First-principles data

r²SCAN gives an O atom (bonded to 1 In and 2 Ga at 1.89 to 2.09 Å) in amorphous InGaZnO4 (cooled at 3 K/ps) (defect-free, quenched sample 8) (remark: such values missed their lab check; a learned potential made the glass) a nuclear quadrupole coupling constant C_Q of ¹⁷O of 3.81 MHz and a η_Q of 0.43.

r²SCAN gives an O atom (bonded to 2 In and 1 Zn; to 3 In and 1 Zn without the defect; 3.83 Å from the defect) at an O vacancy holding two H (charge +2; as one H on metal and a hydroxyl; the missing O was bonded to 3 In and 1 Ga; nearest metals In at 2.2 Å, In at 2.2 Å, In at 2.3 Å, Ga at 2.4 Å and In at 3.1 Å) in amorphous indium gallium zinc oxide with an atomic ratio of In:Ga:Zn = 4:1:1 (remark: such values missed their lab check; a learned potential made the glass) a nuclear quadrupole coupling constant C_Q of ¹⁷O of 4.02 MHz and a η_Q of 0.46.